Within r2SCAN+rVV10//rev-vdW-DF2, the reaction CH3OH* → CH2OH* + H* on Ru(0001) precovered with 2.9 CH2CHCH2 per nm² (1.02 nm² cell) (remark: the same calculation in rev-vdW-DF2 missed its lab check on clean surfaces' barriers) is found to have an activation energy from the adsorbed reactant of 0.72 eV and a reverse activation barrier from the separately adsorbed products of 1.20 eV.
IrF6(a) → IrF5(a) + F(a) on the Ir(211) surface with a preadsorbed fluorine density of 11.0 atoms/nm² (A = 1.09 nm²) was studied in RPBE//rev-vdW-DF2 (remark: the layer rearranges into a higher form than its reference, and a lower one may exist; the barrier may be too high, as the path starts above the reactants' lowest state; a lower path, on which other bonds change too, may exist; the reactant is unbound in this method, so this means little), where its activation energy from the adsorbed reactant equals 0.90 eV.
Within rev-vdW-DF2, the reaction HfH(cyclo[CCHCHCHCH])(NH)* → Hf(cyclo[CCHCHCHCH])(NH)* + H* on Hf/N-terminated HfN(100) (remark: this method missed its lab check) is found to have an activation energy from the adsorbed reactant of 1.33 eV.
the loss of one Cl atom from adsorbed MoCl4 to the Mo(110) surface, leaving MoCl3* and Cl*, at a NH precoverage of 10.7 per nm² (A = 1.12 nm²) was studied in rev-vdW-DF2 (remark: this method missed its lab check on clean surfaces' barriers; an adsorbed state may be short-lived), where its activation energy from the adsorbed reactant equals 0.03 eV.
Within optB88-vdW//rev-vdW-DF2, the SiH2I2* → SiHI2* + H* elementary reaction on Si-terminated PtSi ((011) facet, axes b < a < c) with an I precoverage of 6.3 per nm² (A = 1.58 nm²) (remark: the same calculation in rev-vdW-DF2 missed its lab check on clean surfaces' barriers; the surface itself rearranges) is found to have an activation energy from the adsorbed reactant of 2.03 eV and a reverse activation barrier from the separately adsorbed products of 1.15 eV.
the reaction Rh(hfac)(CO)2* → Rh(CO)2* + hfac* on Rh(211) precovered with 5.6 CH3 per nm² (1.78 nm² cell, hfac: hexafluoroacetylacetonate) was studied in optB88-vdW//rev-vdW-DF2 (remark: the same calculation in rev-vdW-DF2 missed its lab check on clean surfaces' barriers; a lower path may have been missed; only an estimate, as no saddle converged; DFT didn't follow the whole path), where its activation energy from the adsorbed reactant equals 0.81 eV and its ETS relative to the gas-phase reactant equals -1.01 eV.
CHCHCHCHC(ads) → CHCHCHC(ads) + CH(ads) on η2-phase CuAl(001), Al/Cu-terminated, Miller indices referred to axes b < c < a was studied in optB88-vdW//rev-vdW-DF2 (remark: the same calculation in rev-vdW-DF2 missed its lab check), where its activation energy from the adsorbed reactant equals 1.42 eV.
the reaction SiH4* → SiH3* + H* on Si-terminated tetragonal MoSi2(112) precovered with 3.6 (Cp) per nm² (1.65 nm² cell) was studied in r2SCAN+rVV10//rev-vdW-DF2 (remark: the same calculation in rev-vdW-DF2 missed its lab check on clean surfaces' barriers; the barrier may be too high, as the path starts above the reactants' lowest state; the layer rearranges into a higher form than its reference, and a lower one may exist; the search may have missed a lower arrangement of the layer), where its activation energy from the adsorbed reactant equals 1.06 eV and its ETS relative to the gas-phase reactant equals 0.83 eV.
the reaction Co(iPr-amd)2* → Co(iPr-amd)* + iPr-amd* on Co/Si-terminated CoSi2(110) (iPr-amd: N,N'-diisopropylacetamidinate) was studied in r2SCAN+rVV10//rev-vdW-DF2 (remark: the same calculation in rev-vdW-DF2 missed its lab check; the surface itself rearranges; may be bound too weakly, as this method favours another spin; DFT didn't follow the whole path; further bonds break past the saddle), where its activation energy from the adsorbed reactant equals 0.33 eV and its ETS relative to the gas-phase reactant equals -2.05 eV.
Within r2SCAN+rVV10//rev-vdW-DF2, the reaction Hhfac* → hfac* + H* on Al/Cu-terminated θ-CuAl2(101) (Hhfac: hexafluoroacetylacetone (enol), hfac: hexafluoroacetylacetonate) (remark: the same calculation in rev-vdW-DF2 missed its lab check; the surface itself rearranges) is found to have an activation energy from the adsorbed reactant of 1.05 eV and an ETS relative to the gas-phase reactant of -1.24 eV.
the reaction Al(acac)I2* → Al(acac)I* + I* on Al-terminated NiAl(100) (acac: acetylacetonate) was studied in optB88-vdW//rev-vdW-DF2 (remark: the same calculation in rev-vdW-DF2 missed its lab check; the barrier may be too low, as DFT didn't follow the whole path), where its activation energy from the adsorbed reactant equals 0.36 eV and its ETS relative to the gas-phase reactant equals -3.52 eV.
Within rev-vdW-DF2, the decomposition of Si2H6* to SiH3SiH2* + H* over Ni/Si-terminated NiSi(111) in the presence of coadsorbed CH2CHCH2 (1.7 nm⁻²) (A = 1.16 nm²) (remark: this method missed its lab check on clean surfaces' barriers; an adsorbed state may be short-lived; it may split as it lands) is found to have an activation energy from the adsorbed reactant of 0.06 eV.
Within optB88-vdW//rev-vdW-DF2, CH3NH(ads) → CH3(ads) + NH(ads) on Ni2Al3(10-11) with Al termination (remark: the same calculation in rev-vdW-DF2 missed its lab check) is found to have an activation energy from the adsorbed reactant of 2.16 eV.
Within rev-vdW-DF2, the dissociation of adsorbed RuCl4 into adsorbed RuCl3 and adsorbed Cl on the Al-terminated (100) surface of RuAl precovered with 5.6 Cl per nm² (A = 1.07 nm²) (remark: this method missed its lab check on clean surfaces' barriers; the barrier may be too high, as the path starts above the reactants' lowest state; the layer rearranges into a higher form than its reference, and a lower one may exist; the search may have missed a lower arrangement of the layer) is found to have an activation energy from the adsorbed reactant of 0.91 eV, an ETS relative to the gas-phase reactant of -4.00 eV and an ETS(covered) − ETS(clean), both relative to the gas phase of 2.31 eV.